At the rev-vdW-DF2 level, adsorbed CHCHCHCC on Al-terminated Al3Ta(110) shows a shortest bond from adsorbate C to surface Al of 1.93 Å, a shortest bond from adsorbate C to surface Ta of 2.40 Å, a longest C-C bond length within the adsorbate of 1.41 Å and a longest C-H bond length within the adsorbate of 1.10 Å.